{"compound": "low-density non-crystalline InGaZnO4 (mass density 5.24 g/cm³)", "system": "O atom (bonded to 1 In and 2 Ga at 1.83 to 2.11 Å), quenched sample no. 7, free of defects", "method": "HSE06 on r2SCAN geometries", "remark": "such values missed their lab check; a learned potential made the glass", "quadrupole coupling C_Q of ¹⁷O [MHz]": 4.97}
{"compound": "amorphous In-Ga-Zn oxide (In:Ga:Zn = 2:1:1)", "system": "O atom (bonded to 2 In and 1 Zn; 3.15 Å from the defect) at an O vacancy (charge 0; the missing O was bonded to 3 In and 1 Zn; nearest metals Zn at 1.7 Å, In at 1.8 Å, In at 2.2 Å, In at 2.6 Å and Zn at 3.5 Å)", "method": "HSE06 on r2SCAN geometries", "remark": "such values missed their lab check; a learned potential made the glass", "quadrupole coupling C_Q of ¹⁷O [MHz]": 6.69}
{"compound": "amorphous phase of In-Ga-Zn-O with 1:3:2 cation stoichiometry", "system": "O atom (bonded to 2 In and 2 Ga; 2.34 Å from the defect) at an O vacancy holding one H (charge +1; as H on metal; the missing O was bonded to 1 In, 1 Ga and 2 Zn; nearest metals Ga at 1.7 Å, Zn at 2.1 Å, Zn at 2.3 Å, In at 2.8 Å and Ga at 3.5 Å)", "method": "LAK on r2SCAN geometries", "remark": "such values missed their lab check; a learned potential made the glass", "quadrupole coupling C_Q of ¹⁷O [MHz]": 1.02}
{"compound": "amorphous phase of In-Ga-Zn-O with 3:2:1 cation stoichiometry", "system": "O atom (bonded to 1 In, 1 Ga and 1 Zn at 1.92 to 2.06 Å), quenched sample no. 2, free of defects", "method": "HSE06 on r2SCAN geometries", "remark": "such values missed their lab check; a learned potential made the glass", "quadrupole coupling C_Q of ¹⁷O [MHz]": 4.64}
{"compound": "amorphous phase of In-Ga-Zn-O with 3:1:2 cation stoichiometry", "system": "O atom (of a hydroxyl; neighbours In at 2.17 Å (which has 5 O), In at 2.29 Å (5 O), In at 2.38 Å (5 O); H at 0.972 Å; 0.97 Å from the defect) at an O vacancy holding two H (charge +2; as one H on metal and a hydroxyl; the missing O was bonded to 4 In; nearest metals In at 2.0 Å, In at 2.2 Å, In at 2.3 Å, In at 2.5 Å and Ga at 3.5 Å)", "method": "HSE06 on r2SCAN geometries", "remark": "such values missed their lab check; a learned potential made the glass; includes a lasting rearrangement of the glass", "quadrupole coupling C_Q of ¹⁷O [MHz]": -6.01, "field-gradient asymmetry η": 0.37}
{"compound": "amorphous phase of In-Ga-Zn-O with 1:1:2 cation stoichiometry", "system": "O atom (bonded to 1 In, 1 Ga and 1 Zn; to 1 In, 1 Ga and 2 Zn without the defect; 3.62 Å from the defect) at interstitial H (charge -1; as a hydroxyl; nearest metals Ga at 2.3 Å, Zn at 2.4 Å, Zn at 2.5 Å, Zn at 2.5 Å and In at 3.1 Å)", "method": "r²SCAN", "remark": "such values missed their lab check; a learned potential made the glass; it may ionize in a larger cell; metals trap two of the electrons, and in HSE06 such forms are almost never as stable as charge +1", "quadrupole coupling C_Q of ¹⁷O [MHz]": 4.41, "field-gradient asymmetry η": 0.45}
{"compound": "amorphous phase of In-Ga-Zn-O with 1:2:1 cation stoichiometry", "system": "O atom (bonded to 1 In and 3 Ga at 1.85 to 2.61 Å), quenched sample no. 1, free of defects", "method": "r2SCAN with semicore states", "remark": "such values missed their lab check; a learned potential made the glass", "quadrupole coupling C_Q of ¹⁷O [MHz]": 4.40}
{"compound": "amorphous phase of In-Ga-Zn-O with 2:1:2 cation stoichiometry", "system": "O atom (bonded to 2 In and 1 Ga; 3.15 Å from the defect) at an O vacancy (charge +2; the missing O was bonded to 2 In, 1 Ga and 1 Zn; nearest metals Zn at 2.0 Å, Ga at 2.4 Å, In at 2.4 Å, In at 2.4 Å and Zn at 3.2 Å)", "method": "r²SCAN", "remark": "such values missed their lab check; a learned potential made the glass; includes a lasting rearrangement of the glass", "quadrupole coupling C_Q of ¹⁷O [MHz]": 5.32, "field-gradient asymmetry η": 0.56}
{"compound": "a-InZnO (In:Zn = 1:1)", "system": "O atom (bonded to 3 In at 2.11 to 2.22 Å), quenched sample no. 4, free of defects", "method": "r²SCAN", "remark": "such values missed their lab check; a learned potential made the glass", "quadrupole coupling C_Q of ¹⁷O [MHz]": 3.05, "field-gradient asymmetry η": 0.79}
{"compound": "amorphous In-Ga-Zn oxide (In:Ga:Zn = 4:2:3)", "system": "O atom (bonded to 2 In and 1 Ga; 2.82 Å from the defect) at an O vacancy (charge 0; the missing O was bonded to 3 In; nearest metals In at 1.6 Å, In at 2.0 Å, In at 2.2 Å, Ga at 3.0 Å and Zn at 3.2 Å)", "method": "HSE06 on r2SCAN geometries", "remark": "such values missed their lab check; a learned potential made the glass", "quadrupole coupling C_Q of ¹⁷O [MHz]": 6.04}